DFT results

matlockite-type BaFI (space group No. 129), under uniaxial strain of -2.25% in the [110] direction by GGA-PBE => wavenumber of the lowest-lying optical phonon at the Brillouin zone centre (negative if imaginary) 51.31 cm^-1, average high-frequency dielectric constant 3.503, direction-averaged n(0) 1.872
CrTiHfN₃ (space group No. 156), uniaxial ε_[0001] = +2.4%, ε⊥ = 0 by GGA-PBEsol => magnetic moment per atom 0.0 μB/atom